Calculated properties

We ran PBE0 on monoclinic HfO₂ (space group P2₁/c) and found that its magnetic moment per atom is 0.00 μ_B/atom. When rhombohedral ZnPdF₆ (space group R-3) is calculated with r²SCAN, the magnetic moment per atom is 0.00 μ_B/atom. We ran r²SCAN on orthorhombic NiCu₃ (space group Cmmm) (remark: the magnetic order is undecided) and found that its magnetic moment per atom is 0.08 μ_B/atom. When orthorhombic Rb₂Pd₃S₄ (space group Fddd) is calculated with r2SCAN+rVV10, the magnetic moment per atom is 0.00 μ_B/atom. We ran r²SCAN on SmAsO4 (space group I41/amd) (remark: 4f moments left out) and found that its magnetic moment per atom is 0.00 μ_B/atom. When LiMgTa2N4 (space group I-4m2) is calculated with r²SCAN, the magnetic moment per atom is 0.00 μ_B/atom. We ran r2SCANh on monoclinic BaSr₇Ta₁₆O₄₈ (space group Cm) and found that its magnetic moment per atom is 0.00 μ_B/atom. In the lab, Y3Fe5O12 (Ia-3d) shows a saturation moment per atom of 0.25 μB (garnet, 0 K). When yttrium iron garnet (Y₃Fe₅O₁₂) is calculated with r²SCAN, the magnetic moment per atom is 0.25 μ_B/atom. When trigonal Zr₃TeCl₇ (space group P3m1) is calculated with r2SCAN+rVV10, the magnetic moment per atom is 0.00 μ_B/atom. When monoclinic Ag₅Hg₄P₈Cl₅ (space group C2/m) is calculated with r²SCAN, the magnetic moment per atom is 0.00 μ_B/atom. We ran r2SCAN+rVV10 on Y2MgTe4 (space group Imma) and found that its magnetic moment per atom is 0.00 μ_B/atom. When tetragonal InPb₂Sb (space group I-42d) is calculated with r2SCAN+rVV10, the magnetic moment per atom is 0.00 μ_B/atom. We ran r²SCAN on tetragonal FeAlSn (space group I4mm) and found that its magnetic moment per atom is 0.00 μ_B/atom. When tetragonal PbO (space group P4/nmm) is calculated with r²SCAN, the magnetic moment per atom is 0.00 μ_B/atom. When VCr2C2 (space group Cmcm) is calculated with r2SCAN+rVV10, the magnetic moment per atom is 0.00 μ_B/atom. When ZrNb7Ga24 (space group P4/mmm) is calculated with r²SCAN, the magnetic moment per atom is 0.00 μ_B/atom. We ran r2SCAN+rVV10 on 2H-VS₂ (space group P6₃/mmc) and found that its magnetic moment per atom is 0.00 μ_B/atom. When tetragonal Sr₈Pd₂₃MoO₃₂ (space group I-4m2) is calculated with HSE (remark: the magnetic order is undecided), the magnetic moment per atom is 0.04 μ_B/atom. When monoclinic Mg₂HgTe₃ (space group Cc) is calculated with r²SCAN, the magnetic moment per atom is 0.00 μ_B/atom. We ran GGA-PBEsol on monoclinic Cd₈Si₈Sb₁₅Te (space group C2) and found that its magnetic moment per atom is 0.00 μ_B/atom. We ran r²SCAN on YTa3C4 (space group Cmmm) and found that its magnetic moment per atom is 0.00 μ_B/atom. We ran r²SCAN on monoclinic Fe₂Zn₅ (space group C2/m) and found that its magnetic moment per atom is 0.72 μ_B/atom. When fluorite-type PtAl₂ (space group Fm-3m) is calculated with r2SCAN+rVV10, the magnetic moment per atom is 0.00 μ_B/atom. We ran r²SCAN on trigonal Ag₁₈CuN₆Se₅O₁₈ (space group P3) and found that its magnetic moment per atom is 0.06 μ_B/atom.